Simulation summary

CdNiP2O7 (C2) by r2SCAN+U => formation energy -2.2 eV per atom
tetragonal CoNb2 (#140) by DFT (r2SCAN) => formation energy -0.1 eV per atom
orthorhombic Al5Ni2Sr (#71) by r2SCAN, from the optical spectrum => free-carrier plasma frequency ω_p 4.67 eV
trigonal CCuNb2S2 (#156) by DFT (r2SCAN) => relative width of the superconducting gap distribution on the Fermi surface in r2SCAN, with any spin-orbit coupling correction 20 %, r2SCAN London penetration depth λ_L in the clean limit, including any SOC correction 66 nm, clean-limit coherence length (r2SCAN, with any SOC correction) 150 nm, electron–phonon coupling constant times mean square phonon energy (r2SCAN, including any spin–orbit correction) 406 meV², logarithmic average phonon frequency ω_log 18.4 meV
trigonal In7Mg2 (#162) by DFT (r2SCAN) => formation energy 0.0 eV per atom
orthorhombic Nb2Ni5 (#72) by r2SCAN, from the optical spectrum => free-carrier plasma frequency ω_p 2.66 eV
rhombohedral Cl12NSc7 (#148) by DFT (r2SCAN) => modulus of rigidity 26 GPa, Young's modulus of elasticity 61 GPa
Fe4AlGe (C2/m), (31-2) surface by DFT (r2SCAN) => vacuum work function 4.6 eV
monoclinic O4RuY (#14) by DFT (r2SCAN) => net magnetic moment μ 0.0 μ_B/atom
CuHg2InS4 (I-42m) by DFT (r2SCAN) => formation energy -0.4 eV per atom
BaSr2Y6O12 (P-6) by DFT (r2SCAN) => bulk modulus B 122 GPa
rhombohedral GeSbTe3 (#148) by vdW-DF-cx => ρ 6.08 g/cm^3, energy relative to competing phases 29 meV atom⁻¹, D(E_F) 0.01 per eV per atom
orthorhombic CaCu10Zn2(0 1 1) surface (#69) by DFT (r2SCAN) => specific surface energy 1.4 J/m²
B3 MgTe(1 0 0) surface by r2SCAN+rVV10 => specific surface energy 0.6 J/m²
chalcopyrite CuGaTe2 (#122), temperature: 300 by hybrid DFT (HSE06) => component of the lattice thermal conductivity tensor along c at room temperature (DFT-HSE06, BTE) 10.23 W/(m·K) [expt.: thermal conductivity 0.064 W/(cm K) (chalcopyrite)]
rock-salt MgS (#225) by phonons at Γ and the response to a field (r2SCAN+rVV10) => total (electronic + ionic) dielectric constant passed to AMSET 13.8, effective polar-optical-phonon (POP) energy 51 meV
cubic Sc3SeTe3 (#214) by DFT (r2SCAN) => bulk modulus B 49 GPa
monoclinic La3O10Re2 (#12) by DFT (r2SCAN) => bulk modulus B 133 GPa
rhombohedral Fe7Ta6 (#166) by r2SCAN+rVV10 => resistivity × mean free path (ρλ) 20.8 10⁻¹⁶ Ω m², minimum ρλ over the transport axes 15.9 10⁻¹⁶ Ω m², resistivity–mean free path product along the least favorable axis 53.9 10⁻¹⁶ Ω m², transport spin polarization (negative if minority spins dominate) 0.00 %
orthorhombic Hg2S3Zn (#36) by DFT (r2SCAN) => ρ 6.60 g/cm^3, energy relative to competing phases 28 meV atom⁻¹, cohesive energy per atom 2.32 eV per atom
orthorhombic CaMnO4Sn (#26) by hybrid DFT (HSE06) => formation energy -2.2 eV per atom
monoclinic GaO4V (#12) by r2SCAN+U => formation energy -2.2 eV per atom
monoclinic MnNa2O4Si (#7) by DFT (r2SCAN) => formation energy -2.4 eV per atom
rhombohedral BPt3Zn (#166) by DFT (r2SCAN) => average volume per atom 14 Å^3/atom